Simulation summary

With PET-OMAD-S+D3(BJ) (machine-learned potential), we obtain for ordered Cs$_{1.5}$Rb$_{0.5}$PdSe$_{2}$ [C2] a formation energy per atom of -0.93 eV atom⁻¹.

With r2SCAN, we obtain for BaMgAu$_{2}$Al$_{2}$ intermetallic [P-3m1] a formation energy per atom of -0.63 eV atom⁻¹.

With HSE06, we obtain for Ge$_{3}$S$_{4}$Te$_{2}$ [P-3m1] (remark: doubtful: it includes the strain energy of another functional's geometry) a formation energy per atom of 0.00 eV atom⁻¹.

With LDA, we obtain for LaYPt2 [Amm2] a formation energy per atom of -1.15 eV atom⁻¹.

With r2SCAN+SOC, we obtain for ordered CsYMg$_{0.5}$Cd$_{0.5}$Se$_{3}$ [Amm2] (remark: doubtful: it includes the strain energy of another functional's geometry) a formation energy per atom of -1.73 eV atom⁻¹.

With LDA, we obtain for KO$_{4}$Cl [I-42m] a formation energy per atom of -0.98 eV atom⁻¹. Experimentally, KO4Cl (Pnma) has a formation enthalpy of -432.8 kJ/mol (298.15 K).

Calculations on Ba3Hf2TiO9 [P-3m1] with r2SCAN yield a formation energy per atom of -3.57 eV atom⁻¹.

With PBEsol, we obtain for ordered Sb$_{1.5}$P$_{0.5}$As$_{2}$Al [R3m] a formation energy per atom of 0.03 eV atom⁻¹.

With rSCAN, we obtain for HfSn$_{3}$S$_{3}$Se$_{5}$ [P3m1] (remark: doubtful: it includes the strain energy of another functional's geometry) a formation energy per atom of -0.74 eV atom⁻¹.

With MACE-MPA-0 (machine-learned potential), we obtain for MgCuZnCdSe$_{4}$ [I-4] a formation energy per atom of -0.64 eV atom⁻¹.

Calculations on ordered BaZn$_{0.5}$Cd$_{0.5}$ [Fm-3m] with r2SCAN yield a formation energy per atom of -0.24 eV atom⁻¹.

Calculations on YRuIr intermetallic [Imma] with OFR2 (remark: doubtful: it includes the strain energy of another functional's geometry) yield a formation energy per atom of -0.58 eV atom⁻¹.

With r2SCAN, we obtain for Ca$_{2}$Zn$_{2}$SiAs [P-6m2] a formation energy per atom of -0.64 eV atom⁻¹.

With SOGGA, we obtain for ordered BiSI$_{0.25}$Cl$_{0.75}$ [P3m1] (remark: doubtful: it includes the strain energy of another functional's geometry) a formation energy per atom of -0.61 eV atom⁻¹.

Calculations on indium aluminum sulfide (InAlS$_{3}$) [Cc] with r2SCAN+SOC yield a formation energy per atom of -1.01 eV atom⁻¹.

With HSE06, we obtain for Sc$_{6}$Ir$_{3}$NiPd$_{2}$ intermetallic [Cmmm] a formation energy per atom of -1.05 eV atom⁻¹.

With HSE06, we obtain for HgCd3SSe3 [Cm] a formation energy per atom of -0.65 eV atom⁻¹.

With HSE06, we obtain for ordered Ga$_{0.6}$Al$_{0.4}$As$_{0.8}$Sb$_{0.2}$ [Cm] a formation energy per atom of -0.46 eV atom⁻¹.

Calculations on zirconium tantalum boride (ZrTaB$_{4}$) [Immm] with PBEsol yield a formation energy per atom of -0.91 eV atom⁻¹.

Calculations on Ga$_{6}$NPSb$_{4}$ [Pmm2] with LDA (remark: doubtful: it includes the strain energy of another functional's geometry) yield a formation energy per atom of -0.11 eV atom⁻¹.

Calculations on GeIn2Te4 [R3m] with r2SCAN+rVV10 yield a formation energy per atom of -0.29 eV atom⁻¹.

With MACE-MPA-0+D3(BJ) (machine-learned potential), we obtain for Mg2Ga2S3Te2 [P-3m1] a formation energy per atom of -0.95 eV atom⁻¹.

Calculations on In3GaP3As [Cm] with PBEsol yield a formation energy per atom of -0.23 eV atom⁻¹.

With PET-MAD-S 1.6 (machine-learned potential), we obtain for Zn$_{2}$CdSe$_{2}$Te [Cmc2$_{1}$] a formation energy per atom of -0.74 eV atom⁻¹.